First-principles data

Calculations on Tc on Si's site in diamond cubic Si (space group Fd-3m) (charge 0, spin 1/2, about D2d symmetry, nucleus: Tc with 4 Si at 2.37 Å, part of the defect and with the most spin) with r2SCAN on HSE06 geometries yield an integrated spin magnetization in the atom's Voronoi volume of 0.895 electrons.